- initially bare Cu(110), then modified (added S: 11.2 per nm²), recoil ejection of S from the surface, kick along the outward normal to the S atom, which has 4 S-Cu bonds to the surface and is outermost, 0.72 nm² cell at 0 K, one trajectory after a recoil of 6.542 eV: r²SCAN molecular dynamics local magnetic moment in the atomic spheres of the S at 8.63 fs 0.00 μB, local magnetic moment in the atomic spheres of the S at 18.4 fs 0.00 μB, local magnetic moment in the atomic spheres of the S at 28.12 fs 0.52 μB, local magnetic moment in the atomic spheres of the S at 42.51 fs 0.74 μB, local magnetic moment in the atomic spheres of the S at 60.71 fs 0.92 μB, local magnetic moment in the atomic spheres of the S at 79.16 fs 1.01 μB